{"compound": "Mg2HfZn3", "space_group": "P4/mmm", "method": "PBEsol", "single-crystal elastic constant C33 [GPa]": 96.04, "single-crystal elastic constant C44 [GPa]": 71.42, "Hill-averaged Poisson ratio": 0.246, "aggregate compressional wave velocity V_P [km/s]": 4.393, "isotropic aggregate V_S [km/s]": 2.551, "elastic-constant Debye temperature T_D [K]": 327.3}
{"compound": "YHAt2", "space_group": "P63/mmc", "method": "rVV10", "single-crystal elastic constant C33 [GPa]": 38.91, "single-crystal elastic constant C44 [GPa]": 7.06, "Hill-averaged Poisson ratio": 0.279}
{"compound": "MoVC2", "space_group": "P63/mmc", "method": "PBEsol", "single-crystal elastic constant C33 [GPa]": 743.3, "single-crystal elastic constant C44 [GPa]": 230.6, "Hill-averaged Poisson ratio": 0.242, "aggregate compressional wave velocity V_P [km/s]": 9.182, "isotropic aggregate V_S [km/s]": 5.359, "elastic-constant Debye temperature T_D [K]": 831.0}
{"compound": "SrB₂C₂", "space_group": "I4/mcm, no. 140", "method": "PBEsol", "single-crystal elastic constant C33 [GPa]": 153.6, "single-crystal elastic constant C44 [GPa]": 61.26, "Hill-averaged Poisson ratio": 0.211, "aggregate compressional wave velocity V_P [km/s]": 8.319, "isotropic aggregate V_S [km/s]": 5.037, "elastic-constant Debye temperature T_D [K]": 731.1}
{"compound": "AgMgSrSi₂", "space_group": "I4̄m2, no. 119", "method": "PBEsol", "single-crystal elastic constant C33 [GPa]": 135.3, "single-crystal elastic constant C44 [GPa]": 58.91, "unscreened plasma energy averaged over polarisation directions [eV]": 4.271, "intraband plasma frequency ω_p (E ∥ ab) [eV]": 4.423, "ħω_p,c [eV]": 3.951, "direction-averaged ρλ [10⁻¹⁶ Ω m²]": 22.24}
{"compound": "Ag₃CaSi₂", "space_group": "P6/mmm, no. 191", "method": "PBEsol", "single-crystal elastic constant C33 [GPa]": 164.9, "single-crystal elastic constant C44 [GPa]": 26.56, "unscreened plasma energy averaged over polarisation directions [eV]": 5.546, "intraband plasma frequency ω_p (E ∥ ab) [eV]": 5.353, "ħω_p,c [eV]": 5.915, "direction-averaged ρλ [10⁻¹⁶ Ω m²]": 12.04}
{"compound": "tetragonal ZrOS", "space_group": "P4/nmm, no. 129", "method": "PBEsol", "single-crystal elastic constant C33 [GPa]": 314.2, "single-crystal elastic constant C44 [GPa]": 99.86, "Hill-averaged Poisson ratio": 0.276, "aggregate compressional wave velocity V_P [km/s]": 7.374, "isotropic aggregate V_S [km/s]": 4.104, "elastic-constant Debye temperature T_D [K]": 572.3}
{"compound": "KLiTe", "space_group": "P-6m2", "method": "optPBE-vdW", "single-crystal elastic constant C33 [GPa]": 30.04, "single-crystal elastic constant C44 [GPa]": 8.25, "Hill-averaged Poisson ratio": 0.231, "aggregate compressional wave velocity V_P [km/s]": 3.440, "isotropic aggregate V_S [km/s]": 2.034, "elastic-constant Debye temperature T_D [K]": 210.7}
{"compound": "HgCd₃S₂Se₂", "space_group": "R3m, no. 160", "method": "PBEsol", "single-crystal elastic constant C33 [GPa]": 88.28, "single-crystal elastic constant C44 [GPa]": 13.57, "Hill-averaged Poisson ratio": 0.369, "aggregate compressional wave velocity V_P [km/s]": 3.607, "isotropic aggregate V_S [km/s]": 1.643, "elastic-constant Debye temperature T_D [K]": 184.8}
{"compound": "BeAg2Br4", "space_group": "I-42m", "method": "PBEsol", "single-crystal elastic constant C33 [GPa]": 28.37, "single-crystal elastic constant C44 [GPa]": 7.95, "maximum zone-centre phonon frequency ω_max of the modelled cell [cm-1]": 483.1, "Hill-averaged Poisson ratio": 0.373, "aggregate compressional wave velocity V_P [km/s]": 2.291, "isotropic aggregate V_S [km/s]": 1.031}
{"compound": "VGe2W3", "space_group": "P4/mmm", "method": "PBEsol", "single-crystal elastic constant C33 [GPa]": 411.9, "single-crystal elastic constant C44 [GPa]": 55.51, "Hill-averaged Poisson ratio": 0.350, "aggregate compressional wave velocity V_P [km/s]": 4.929, "isotropic aggregate V_S [km/s]": 2.370, "elastic-constant Debye temperature T_D [K]": 323.5}
{"compound": "Mo₂TiS₄Se₂", "space_group": "P3̄m1, no. 164", "method": "rVV10", "single-crystal elastic constant C33 [GPa]": 50.11, "single-crystal elastic constant C44 [GPa]": 14.48, "Hill-averaged Poisson ratio": 0.240}
{"compound": "PbInS₃", "space_group": "P3̄1m, no. 162", "method": "rVV10", "single-crystal elastic constant C33 [GPa]": 29.63, "single-crystal elastic constant C44 [GPa]": 4.80, "Hill-averaged Poisson ratio": 0.333}
{"compound": "KAgSnF6", "space_group": "P312", "method": "BLYP", "single-crystal elastic constant C33 [GPa]": 21.65, "single-crystal elastic constant C44 [GPa]": 10.67, "Hill-averaged Poisson ratio": 0.326, "aggregate compressional wave velocity V_P [km/s]": 3.230, "isotropic aggregate V_S [km/s]": 1.643, "elastic-constant Debye temperature T_D [K]": 203.6}
{"compound": "PtRhTa", "space_group": "P6₃/mmc, no. 194", "method": "HSE06", "single-crystal elastic constant C33 [GPa]": 446.1, "single-crystal elastic constant C44 [GPa]": 54.48, "Hill-averaged Poisson ratio": 0.364, "aggregate compressional wave velocity V_P [km/s]": 4.753, "isotropic aggregate V_S [km/s]": 2.198, "elastic-constant Debye temperature T_D [K]": 296.3}
{"compound": "RbCsH₂I₄", "space_group": "I422, no. 97", "method": "vdW-DF3-opt2", "single-crystal elastic constant C33 [GPa]": 11.77, "single-crystal elastic constant C44 [GPa]": 3.02, "Hill-averaged Poisson ratio": 0.325, "aggregate compressional wave velocity V_P [km/s]": 2.054, "isotropic aggregate V_S [km/s]": 1.046, "elastic-constant Debye temperature T_D [K]": 103.3}
{"compound": "NbHfYO₆", "space_group": "P3̄1c, no. 163", "method": "PBEsol", "single-crystal elastic constant C33 [GPa]": 167.3, "single-crystal elastic constant C44 [GPa]": 78.42, "Hill-averaged Poisson ratio": 0.298, "aggregate compressional wave velocity V_P [km/s]": 6.279, "isotropic aggregate V_S [km/s]": 3.370, "elastic-constant Debye temperature T_D [K]": 476.6}
{"compound": "InCu₂Sr₂Si", "space_group": "P4mm, no. 99", "method": "PBEsol", "single-crystal elastic constant C33 [GPa]": 60.95, "single-crystal elastic constant C44 [GPa]": 14.98, "unscreened plasma energy averaged over polarisation directions [eV]": 3.918, "intraband plasma frequency ω_p (E ∥ ab) [eV]": 4.574, "ħω_p,c [eV]": 2.051, "direction-averaged ρλ [10⁻¹⁶ Ω m²]": 18.22}
{"compound": "HfZrSnC", "space_group": "P63mc", "method": "PBEsol", "single-crystal elastic constant C33 [GPa]": 261.5, "single-crystal elastic constant C44 [GPa]": 100.8, "Hill-averaged Poisson ratio": 0.234, "aggregate compressional wave velocity V_P [km/s]": 5.284, "isotropic aggregate V_S [km/s]": 3.115, "elastic-constant Debye temperature T_D [K]": 397.5}
{"compound": "Au₄Nb", "space_group": "I4/m, no. 87", "method": "PBEsol", "single-crystal elastic constant C33 [GPa]": 216.5, "single-crystal elastic constant C44 [GPa]": 43.13, "Hill-averaged Poisson ratio": 0.420, "aggregate compressional wave velocity V_P [km/s]": 3.672, "isotropic aggregate V_S [km/s]": 1.360, "elastic-constant Debye temperature T_D [K]": 179.0}
{"compound": "Ti2NP", "space_group": "R3m", "method": "PBEsol", "single-crystal elastic constant C33 [GPa]": 414.1, "single-crystal elastic constant C44 [GPa]": 180.8, "unscreened plasma energy averaged over polarisation directions [eV]": 2.006, "intraband plasma frequency ω_p (E ∥ ab) [eV]": 2.045, "ħω_p,c [eV]": 1.928, "direction-averaged ρλ [10⁻¹⁶ Ω m²]": 53.06}
{"compound": "AlCu₂Nb₃", "space_group": "P4/mmm, no. 123", "method": "PBEsol", "single-crystal elastic constant C33 [GPa]": 254.7, "single-crystal elastic constant C44 [GPa]": 116.2, "unscreened plasma energy averaged over polarisation directions [eV]": 5.274, "intraband plasma frequency ω_p (E ∥ ab) [eV]": 6.231, "ħω_p,c [eV]": 2.407, "direction-averaged ρλ [10⁻¹⁶ Ω m²]": 9.917}
{"compound": "Pt₂RhMo₃", "space_group": "P4/mmm, no. 123", "method": "PBEsol", "single-crystal elastic constant C33 [GPa]": 500.9, "single-crystal elastic constant C44 [GPa]": 203.2, "unscreened plasma energy averaged over polarisation directions [eV]": 5.914, "intraband plasma frequency ω_p (E ∥ ab) [eV]": 6.375, "ħω_p,c [eV]": 4.863, "direction-averaged ρλ [10⁻¹⁶ Ω m²]": 8.949}
{"compound": "SnB₂O₃Br₂", "space_group": "P31m, no. 157", "method": "rVV10", "single-crystal elastic constant C33 [GPa]": 29.46, "single-crystal elastic constant C44 [GPa]": 9.81, "Hill-averaged Poisson ratio": 0.287, "aggregate compressional wave velocity V_P [km/s]": 4.312, "isotropic aggregate V_S [km/s]": 2.358, "elastic-constant Debye temperature T_D [K]": 305.0}